Calculated properties

crystal  case  method  remark  initial-state La 3d core-level binding-energy shift relative to the perfect crystal, averaged over 6 atoms 2.6 Å from the defect center [eV]  initial-state La 3d core-level binding-energy shift relative to the perfect crystal, averaged over 6 atoms 4.9 Å from the defect center [eV]
A-type lanthanum oxide  O self-interstitial (O_i), charge -2  r²SCAN  such values missed their lab check, which had only other elements  -0.09  -0.39